Formula  Case  Method  Remark  Result
oxygen vacancy close to the Si(001)–SiO2 interface in structural model 3  0.1 Å into the amorphous SiO2 from interface 1, total charge 0, reaction: Si-Si + NH3 → Si-NH2 + H-Si  HISS  one path at one site in one model; the bonds that change differ from those named; may include a change elsewhere in the stack; not checked against measurements  initial-state energy relative to the isolated neutral site and gas-phase NH3 0.47 eV; ETS − E(site⁰) − E(NH3, gas) 2.16 eV; energy change from the isolated neutral site and gaseous NH3 to the final state 0.00 eV
O vacancy near the interface of SiO2 on 4H-SiC, polar (0001)/(000-1) faces  3.1 Å into the amorphous SiO2 from interface 1, the Si face, (0001), of 4H-SiC against SiO2, total charge 0, reaction: Si-Si + NH3 → Si-NH2 + H-Si  r²SCAN+rVV10  one path at one site in one model; the bonds that change differ from those named; an end point may not be fully relaxed; the reactants have a lower arrangement; not checked against measurements  initial-state energy relative to the isolated neutral site and gas-phase NH3 0.38 eV